Calculated properties

Formula  Space group  Method  Result
B2 RhGa  Pm-3m, #221  r2SCAN meta-GGA  density of states within about 0.2 eV of the Fermi energy 0.384 states/eV per atom; average Fermi velocity 4.770 10⁵ m/s
CaTa2O6  C2/m, #12  r2SCAN meta-GGA  me* 1.22 m0